Compound, Symmetry, Method, Calculated lowest direct bandgap [eV]
Al2BiLaO6, "Imm2, no. 44", HSE, 5.014
HgAl2Te4, P-42m, evGW0@PBEsol, 1.572